First-principles data

3C-silicon carbide [F$\bar{4}$3m, cubic], missing silicon atom, μ$_{tot}$(q = +1) = 1 μB, μ$_{tot}$(q = 0) = 0 μB; r2SCAN meta-GGA (remark: the same atoms are lower as another defect; may be a broken-symmetry spin state; the spin is unsure; one charge would lose its carrier to a band; depends on the cell's size; from an extrapolated curve; such values missed their lab check); lattice relaxation energy in charge state +1, starting from the relaxed structure of charge state 0: 0.12 eV; S (q = +1, from the q = 0 geometry): 1.3
transition state of the gas-phase reaction Mo(CO)5 + Si(OH)(CH3)(OSiH3)2 → MoH(OSi(CH3)(OSiH3)2)(CO)5, singlet path; second reactant: a molecular model of a silanol beside a methyl; surface modeled: a low-k organosilicate; ωB97X-D3(BJ); r_H–O (breaking bond): 1.53 angstrom; Mayer bond order of the breaking H–O bond: 0.19; interatomic distance R(Mo-H) of the incipient bond: 1.71 angstrom; Mayer bond order between the bond-forming Mo and H atoms: 0.50; interatomic distance R(Mo-O) of the incipient bond: 2.20 angstrom; Mayer bond order between the bond-forming Mo and O atoms: 0.44
clean Ru(0001), (ethylcyclopentadienyl)(pyrrolyl)ruthenium adsorbed on a full inhibitor layer of (dimethylamino)trimethylsilane (bound by SiMe3(NMe2) → SiC5H14N* + ½ H2; 1.9 per nm²), less one molecule per cell,, A = 1.57 nm², P = 10 Pa; transition-state theory on r2SCAN+rVV10 (remark: not checked against measurements; with estimated vibrations); base-10 logarithm of the equilibrium fractional coverage of the intact adsorbate at 250 °C, without reactions: 0.0
rutile SnO2 [P42/mnm], Ga on Sn's site; DD-RSH-CAM (remark: this method missed its lab check on levels); emission FWHM at 300 K for electron capture in charge state 0: 0.74 eV
KNb4O6 [P4/mmm], r2SCAN structure; r2SCAN + Boltzmann transport with a constant mean free path (remark: this method missed its lab check); low-field ordinary Hall constant at 295 K for a field applied along the a direction (positive if hole-like): 1.49 ×10⁻¹⁰ m³/C; ordinary weak-field Hall coefficient at 295 K with the field along the c axis (negative for electron-like carriers): 2.34 ×10⁻¹⁰ m³/C; low-field ordinary Hall constant at 295 K, averaged over field directions (positive if hole-like): 1.77 ×10⁻¹⁰ m³/C
F-for-O substitution in amorphous In-Ga oxide with 1 In to every 2 Ga, in place of an O atom that was bonded to Ga at 1.81 and 1.86 Å and In at 2.06 Å, Fermi level at the bottom of the conduction band, with 1/2 F$_2$ and 1/2 O$_2$ as references; DD-PBE0 (remark: a learned potential made the glass; not checked against measurements; one site in one model; the ion has left its site, so it's more like an interstitial near a neutral vacancy); formation energy at charge -1: 0.13 eV
gas-phase reaction GeMe3(OtBu) → GeMe3 + OtBu; CCSD(T)//PBE0-D3(BJ) (remark: not checked against measurements); bond dissociation enthalpy (BDE) at 298 K: 402.1 kJ mol⁻¹
silicon (100) surface (2×1) whose dimers each carry one hydrogen atom and one OH group, with all the groups on the same side of the row, C atom (in C5H9N2, which has no bond to the surface; bonded to H, C and N; one of 2 alike) of reacted 1,3-dimethylimidazol-2-ylidene (turned into C5H9N2 (with H from the slab, with no bond to the surface)), coverage = 0.85/nm2; r2SCAN ΔSCF on r2SCAN+rVV10 geometries (remark: not checked against measurements; other products may be lower); initial-state part of the C 1s shift (relative to C bonded to H, C and N in gaseous IMe): 1.95 eV
amorphous Al$_2$O$_3$ (7.2 F nm⁻²), reaction Al* + 3 F* + 2 CO(g) → Al vacancy + AlF3(CO)2(g) at a top Al atom (originally bonded to 2 O and 2 F), periodic surface cell, 1.11 nm² in area; ωB97M-V//r2SCAN+rVV10 (remark: not checked against measurements; one patch of a glass that a learned potential made; the surface is metastable, as it has a lower form); total reaction energy per atom removed: 2.19 eV
dissociation of adsorbed Mo(OH) into adsorbed MoO and H on Mo/Si-terminated tetragonal MoSi$_2$(110); r2SCAN+rVV10//rev-vdW-DF2 (remark: this method puts whole depositions too far uphill); reaction energy E$_{rxn}$, non-interacting separate adsorbates: 0.10 eV
H-covered Si(001)-2×1, with one Ga atom just under the site, reaction H* + H* → H2(g) (recombinative desorption) at the two atoms of one dimer (Si-H and Si-H), 2.36 nm² cell; RPBE//r2SCAN+rVV10 (remark: r2SCAN+rVV10 missed its lab check on barriers); activation energy E$_a$: 2.05 eV; ΔE‡_rev (adsorbed products): 0.76 eV
Si0.5Ge0.5(100)-(2×1), with one H on each dimer atom, etch step (*Ge)(*Si)Si(OH)2 + H2O(g) → (*Ge)Si(OH)3 + *SiH (H2O breaking the Si-Si back bond; once the site has reacted with 1 H2O), at the Si that starts bonded to O at 1.64, O at 1.65, Si at 2.36 and Ge at 2.41 Å, whose 2.36 Å bond breaks, 1.22 nm² cell; RPBE//r2SCAN+rVV10 (remark: r2SCAN+rVV10 missed its lab check on barriers; one random arrangement of the alloy); intrinsic activation barrier (referenced to the adsorbed reactants): 1.46 eV; TS energy relative to isolated reactants: 1.27 eV; reverse activation energy: 1.67 eV